formula & space group & case & method & remark & result \\
\hline
t-Te & - & ε_[11$\bar{2}$0] = -1.6%, uniaxial & PBEsol & - & mean transverse strain 0.413 % \\
wurtzite BAs & - & biaxial ε$_{∥}$ = +1%, (0001) plane & PBE & - & static dielectric constant 10 \\
YAlN$_{2}$ & #12 & - & r2SCAN & without LO-TO splitting & highest zone-center phonon 734 cm-1 \\
Ba$_{2}$SnTiO$_{6}$ & #225 & biaxial ε$_{∥}$ = +1%, (001) plane & rigid-ion Morse (force field) & - & energy relative to the unstrained cell 1.958 meV/atom; mean in-plane stress, positive in tension 2.302 GPa \\
Al2PAs & Cc & - & PBE & - & calculated smallest direct gap 1.447 eV \\
Lu$_{2}$FeO$_{4}$ & #64 & - & PBE+U & - & lattice constant a 5.368 Å; lattice constant b 11.72 Å; lattice constant c 5.617 Å \\
Mo$_{4}$SSe$_{7}$ & #156 & biaxial ε$_{∥}$ = +1%, (0001) plane & HSE06@PBE & - & calculated smallest direct gap 1.231 eV \\
HfTiSe$_{2}$Te$_{2}$ & - & freestanding sheet, in-plane uniaxial ε = +2.4%, ⊥ shortest lattice translation & PBEsol & - & work function 5.0 eV \\